gas-phase ligand exchange PtH2(MeCp)(CH3) + SiH4 → PtH3(MeCp) + SiH3CH3 | transition-state theory with Eckart tunneling on ωB97M-V//ωB97X-D3(BJ) (remark: not checked against measurements; a far lower saddle may exist) | log10 of the rate constant in cm³ molecule⁻¹ s⁻¹ (100 °C, high-pressure limit): -41.8 | log10 of the rate constant in cm³ molecule⁻¹ s⁻¹ (200 °C, high-pressure limit): -35.9 | log10 of the rate constant in cm³ molecule⁻¹ s⁻¹ (300 °C, high-pressure limit): -31.9 | log10 of the rate constant in cm³ molecule⁻¹ s⁻¹ (400 °C, high-pressure limit): -29.1
the gas-phase protolysis Si(CH3)2(N(CH3)2)(OCH3) + CH3OH → Si(CH3)(N(CH3)2)(OCH3)2 + CH4 | transition-state theory with Eckart tunneling on PBE0-D3(BJ)//ωB97X-D3(BJ) (remark: the same calculation in ωB97M-V missed its lab check on rates) | log10 of the rate constant in cm³ molecule⁻¹ s⁻¹ (100 °C, high-pressure limit): -38.9 | log10 of the rate constant in cm³ molecule⁻¹ s⁻¹ (200 °C, high-pressure limit): -34.0 | log10 of the rate constant in cm³ molecule⁻¹ s⁻¹ (300 °C, high-pressure limit): -30.8 | log10 of the rate constant in cm³ molecule⁻¹ s⁻¹ (400 °C, high-pressure limit): -28.5
MoOF₄ + SiHCl₃ → MoO(SiCl₃)F₃ + HF (silylation, gas phase) | transition-state theory with Eckart tunneling on PBE0-D3(BJ)//ωB97X-D3(BJ) (ωB97X-V for some structures) (remark: not checked against measurements) | log10 of the rate constant in cm³ molecule⁻¹ s⁻¹ (100 °C, high-pressure limit): -40.0 | log10 of the rate constant in cm³ molecule⁻¹ s⁻¹ (200 °C, high-pressure limit): -34.7 | log10 of the rate constant in cm³ molecule⁻¹ s⁻¹ (300 °C, high-pressure limit): -31.2 | log10 of the rate constant in cm³ molecule⁻¹ s⁻¹ (400 °C, high-pressure limit): -28.7
gas-phase ligand exchange between SnH(CH₃)₃ and AlH₃ to form SnH₂(CH₃)₂ and AlH₂(CH₃) | transition-state theory with Eckart tunneling on ωB97M-V//ωB97X-D3(BJ) (remark: not checked against measurements) | log10 of the rate constant in cm³ molecule⁻¹ s⁻¹ (100 °C, high-pressure limit): -18.0 | log10 of the rate constant in cm³ molecule⁻¹ s⁻¹ (200 °C, high-pressure limit): -17.1 | log10 of the rate constant in cm³ molecule⁻¹ s⁻¹ (300 °C, high-pressure limit): -16.5 | log10 of the rate constant in cm³ molecule⁻¹ s⁻¹ (400 °C, high-pressure limit): -16.0
gas-phase ligand exchange between SiHCl₃ and In(CH₃)₃ to form SiHCl₂CH₃ and In(CH₃)₂Cl | transition-state theory with Eckart tunneling on CCSD(T)//ωB97X-D3(BJ) (remark: not checked against measurements; its basis overbinds saddles with such heavy atoms, so the barrier is probably too low) | log10 of the rate constant in cm³ molecule⁻¹ s⁻¹ (100 °C, high-pressure limit): -26.9 | log10 of the rate constant in cm³ molecule⁻¹ s⁻¹ (200 °C, high-pressure limit): -24.6 | log10 of the rate constant in cm³ molecule⁻¹ s⁻¹ (300 °C, high-pressure limit): -23.0 | log10 of the rate constant in cm³ molecule⁻¹ s⁻¹ (400 °C, high-pressure limit): -21.9
protolytic elimination of HBr from SiBr₄ + CH₃SH to form SiBr₃SCH₃ in the gas phase | transition-state theory with Eckart tunneling on PW6B95-D3(BJ)//ωB97X-D3(BJ) (remark: the same calculation in ωB97M-V missed its lab check on rates; part of the path wasn't followed, so the barrier may be higher) | log10 of the rate constant in cm³ molecule⁻¹ s⁻¹ (100 °C, high-pressure limit): -28.9 | log10 of the rate constant in cm³ molecule⁻¹ s⁻¹ (200 °C, high-pressure limit): -25.8 | log10 of the rate constant in cm³ molecule⁻¹ s⁻¹ (300 °C, high-pressure limit): -23.7 | log10 of the rate constant in cm³ molecule⁻¹ s⁻¹ (400 °C, high-pressure limit): -22.3
gas-phase ligand exchange between Al(C₂H₅)₃ and SiCl(CH₃)₃ to form Al(C₂H₅)₂Cl and Si(CH₂CH₃)(CH₃)₃ | transition-state theory with Eckart tunneling on PW6B95-D3(BJ)//ωB97X-D3(BJ) (remark: not checked against measurements) | log10 of the rate constant in cm³ molecule⁻¹ s⁻¹ (100 °C, high-pressure limit): -26.6 | log10 of the rate constant in cm³ molecule⁻¹ s⁻¹ (200 °C, high-pressure limit): -24.4 | log10 of the rate constant in cm³ molecule⁻¹ s⁻¹ (300 °C, high-pressure limit): -22.9 | log10 of the rate constant in cm³ molecule⁻¹ s⁻¹ (400 °C, high-pressure limit): -21.8
gas-phase reaction Hf(MeCp)2(CH3)2 + cyclo[OSiH2OSiH2] → Hf(OSiH2OSiH2(cyclo[C(CH3)CHCHCHCH]))(MeCp)(CH3)2, second reactant: a molecular model of a siloxane ring of two Si; surface modeled: silica | transition-state theory with Eckart tunneling on PBE0-D3(BJ)//ωB97X-D3(BJ) (remark: not checked against measurements; part of the path wasn't followed, so the barrier may be higher) | log10 of the rate constant in cm³ molecule⁻¹ s⁻¹ (100 °C, high-pressure limit): -26.1 | log10 of the rate constant in cm³ molecule⁻¹ s⁻¹ (200 °C, high-pressure limit): -23.8 | log10 of the rate constant in cm³ molecule⁻¹ s⁻¹ (300 °C, high-pressure limit): -22.3 | log10 of the rate constant in cm³ molecule⁻¹ s⁻¹ (400 °C, high-pressure limit): -21.2
the gas-phase protolysis WBr5 + (CH3)2NNH2 → W(CH3N(CH3)NH)Br4 + HBr | transition-state theory with Eckart tunneling on r2SCAN-D4//ωB97X-D3(BJ) (remark: the same calculation in ωB97M-V missed its lab check on rates; overstated, as the saddle lies below the reactants; strong spin-orbit coupling is left out) | log10 of the rate constant in cm³ molecule⁻¹ s⁻¹ (100 °C, high-pressure limit): -12.3 | log10 of the rate constant in cm³ molecule⁻¹ s⁻¹ (200 °C, high-pressure limit): -13.1 | log10 of the rate constant in cm³ molecule⁻¹ s⁻¹ (300 °C, high-pressure limit): -13.6 | log10 of the rate constant in cm³ molecule⁻¹ s⁻¹ (400 °C, high-pressure limit): -13.9
abstraction reaction of Al(CH₃CH(CH₃)O)(CH₃)₂ with H in the gas phase, yielding Al(CH₃CH(CH₂)O)(CH₃)₂ and H₂ | transition-state theory with Eckart tunneling on PW6B95-D3(BJ)//ωB97X-D3(BJ) | log10 of the rate constant in cm³ molecule⁻¹ s⁻¹ (100 °C, high-pressure limit): -15.4 | log10 of the rate constant in cm³ molecule⁻¹ s⁻¹ (200 °C, high-pressure limit): -14.6 | log10 of the rate constant in cm³ molecule⁻¹ s⁻¹ (300 °C, high-pressure limit): -14.1 | log10 of the rate constant in cm³ molecule⁻¹ s⁻¹ (400 °C, high-pressure limit): -13.6
silylation Pt(CH₃)₂(cod) + Si₂Cl₆ = Pt(SiCl₃)(CH₃)(cod) + SiCl₃CH₃, gas phase, cod: 1,5-cyclooctadiene | transition-state theory with Eckart tunneling on PBE0-D3(BJ)//ωB97X-D3(BJ) (remark: not checked against measurements; part of the path wasn't followed, so the barrier may be higher) | log10 of the rate constant in cm³ molecule⁻¹ s⁻¹ (100 °C, high-pressure limit): -34.1 | log10 of the rate constant in cm³ molecule⁻¹ s⁻¹ (200 °C, high-pressure limit): -30.4 | log10 of the rate constant in cm³ molecule⁻¹ s⁻¹ (300 °C, high-pressure limit): -28.0 | log10 of the rate constant in cm³ molecule⁻¹ s⁻¹ (400 °C, high-pressure limit): -26.3
gas-phase ligand exchange between TiH(CH₃)Cl₂ and SiH₄ to form TiH₂(CH₃)Cl and SiH₃Cl | transition-state theory with Eckart tunneling on r2SCAN-D4//ωB97X-D3(BJ) (remark: not checked against measurements) | log10 of the rate constant in cm³ molecule⁻¹ s⁻¹ (100 °C, high-pressure limit): -28.5 | log10 of the rate constant in cm³ molecule⁻¹ s⁻¹ (200 °C, high-pressure limit): -25.3 | log10 of the rate constant in cm³ molecule⁻¹ s⁻¹ (300 °C, high-pressure limit): -23.2 | log10 of the rate constant in cm³ molecule⁻¹ s⁻¹ (400 °C, high-pressure limit): -21.7